First-principles data

GaSb-I, ε_[111] = -1.5%, uniaxial; rev-vdW-DF2; total energy per atom referenced to zero strain: 1.933 meV per atom; uniaxial stress (tension positive): -1.210 GPa
trigonal Ga7InTe3Se5 (P3m1), +3.38% [11-20]/[0001] shear strain; PET-MAD-S 1.6+D3(BJ) (machine-learned potential); total energy per atom referenced to zero strain: 0.829 meV per atom; shear stress component: 0.286 GPa